Calculated properties

PtTiS4 (space group P2/m)
functional: DFT-LDA
remark: doubtful: it includes the strain energy of another functional's geometry
formation energy: -0.91 eV per atom

HgSiNAs (space group P3m1)
functional: DFT-LDA
formation energy: 0.08 eV per atom

NaHgP (space group P4/nmm)
functional: MACE-MPA-0 (machine-learned potential)
formation energy: -0.09 eV per atom

PbMgS2 (space group P4/mmm)
functional: WC
remark: doubtful: it includes the strain energy of another functional's geometry
formation energy: -0.87 eV per atom

CoCu2 (space group Fm-3m)
functional: GGA-PBE
remark: doubtful: it includes the strain energy of another functional's geometry
formation energy: 0.73 eV per atom

cubic perovskite NbSrO3 (space group Pm-3m)
functional: GGA-PBEsol
formation energy: -2.97 eV per atom

InScO3 (space group R32)
functional: GGA-PBEsol
formation energy: -2.62 eV per atom

AlGa4In3As8 (space group Pm)
functional: PET-OMat-S (machine-learned potential)
formation energy: -0.30 eV per atom

Ge9C (space group R3m)
functional: GGA-PBEsol
formation energy: 0.28 eV per atom

Dy3NiGe2 (space group Pnma)
functional: GGA-PBE
formation energy: -0.80 eV per atom

YAlO3 (space group R-3c), started as R3c
functional: GGA-PBE
formation energy: -3.28 eV per atom
measured: YAlO3 (perovskite, Pnma): formation enthalpy -1813.4 kJ/mol (298 K)

low kalsilite (AlKSiO4)
functional: WC
remark: doubtful: it includes the strain energy of another functional's geometry
formation energy: -2.81 eV per atom
measured: formation enthalpy -3.1557 eV/atom (kalsilite, 298.15 K)

Co2CaSi3 (space group P6/mmm)
functional: GGA-PBE
formation energy: -0.46 eV per atom

EuSiCO (space group P3m1)
functional: DFT-LDA
formation energy: -0.46 eV per atom

Th2In (space group I4/mcm)
functional: SevenNet-l3i5 (machine-learned potential)
formation energy: -0.19 eV per atom

LaGaTe3 (space group P3m1)
functional: MACE-MPA-0+D3(BJ) (machine-learned potential)
remark: doubtful: it relaxed to a cell whose proportions differ from the given one's by over 8%
formation energy: -0.79 eV per atom

In3GaZn2O8 (space group Cm)
functional: SevenNet-l3i5 (machine-learned potential)
formation energy: -1.56 eV per atom

CrTiP (space group P-62m)
functional: rev-vdW-DF2
remark: doubtful: it includes the strain energy of another functional's geometry
formation energy: -0.98 eV per atom

SrNi2Si4 (space group Fddd)
functional: GGA-PBE
formation energy: -0.28 eV per atom

Sn4Cu3Au (space group C2/m)
functional: MACE-MPA-0 (machine-learned potential)
formation energy: -0.06 eV per atom

LaScAl2O6 (space group P4/mmm)
functional: GGA-PBEsol
remark: doubtful: it includes the strain energy of another functional's geometry
formation energy: -3.20 eV per atom

SnAuLi2 (space group F-43m)
functional: DFT-LDA
formation energy: -0.61 eV per atom

Ti3S2Se4 (space group P-3m1)
functional: PBE+D3(BJ)
formation energy: -1.22 eV per atom

Nb3HfSi8 (space group C222)
functional: PET-MAD-S 1.6 (machine-learned potential)
formation energy: -0.52 eV per atom

AuO2 (space group Cmcm)
functional: GGA-PBEsol
remark: doubtful: it includes the strain energy of another functional's geometry
formation energy: 0.20 eV per atom

Cs2Co3HfF12 (space group R-3m)
functional: PBE+U
formation energy: -3.05 eV per atom

HfZr2CN2 (space group I4/mmm)
functional: GGA-PBE
formation energy: -1.54 eV per atom

Cd4HgS5 (space group P63mc)
functional: GGA-PBEsol
formation energy: -0.53 eV per atom

PbBeSSe (space group Pmm2)
functional: GGA-PBEsol
formation energy: -0.36 eV per atom

AlGaS3 (space group Cm)
functional: PBE+D3
remark: doubtful: it includes the strain energy of another functional's geometry
formation energy: -0.93 eV per atom

Na4P3Br3 (space group Imm2)
functional: GGA-PBE
formation energy: -0.79 eV per atom

ZnS2O5 (space group Pbcn)
functional: GGA-PBE
remark: doubtful: it includes the strain energy of another functional's geometry
formation energy: -1.14 eV per atom